Sr3Mg2Cu2Sb4 (P-3m1) by r2SCAN+rVV10 (remark: without LO-TO splitting) -> highest Γ-point phonon frequency 260 cm⁻¹
rhombohedral BaTi4(PO4)6 (R-3) by r2SCAN meta-GGA -> per-axis rms displacement of Ba atoms from equilibrium at 0 K 0.046 angstrom, per-axis rms displacement of Ti atoms from equilibrium at 0 K 0.039 angstrom, per-axis rms displacement of P atoms from equilibrium at 0 K 0.039 angstrom, per-axis rms displacement of O atoms from equilibrium at 0 K 0.060 angstrom
monoclinic hafnium(IV) chloride (P2/c) by r2SCAN+rVV10 -> per-axis rms displacement of Hf atoms from equilibrium at 0 K 0.039 angstrom, per-axis rms displacement of Cl atoms from equilibrium at 0 K 0.064 angstrom
sulvanite-type copper tantalum telluride, negative charge carriers (e⁻) by HSE06+SOC -> absolute Seebeck coefficient S(T = 600 K) at doping level N = 1e+18 cm⁻³ -694 uV/K, absolute Seebeck coefficient S(T = 600 K) at doping level N = 1e+19 cm⁻³ -496 uV/K, absolute Seebeck coefficient S(T = 600 K) at doping level N = 1e+20 cm⁻³ -298 uV/K, absolute Seebeck coefficient S(T = 600 K) at doping level N = 1e+21 cm⁻³ -110 uV/K